According to PET-OMat-S+D3(BJ) (machine-learned potential), delafossite copper indium oxide (-2% [0001] uniaxial strain) has a lowest q = 0 optical phonon frequency ν_opt (minus sign if imaginary) of 129.2 1/cm.
According to PBE, InGaSc2N4 (space group P-42m) has a lowest q = 0 optical phonon frequency ν_opt (minus sign if imaginary) of 136.6 1/cm and an average electronic part of the relative permittivity of 6.792.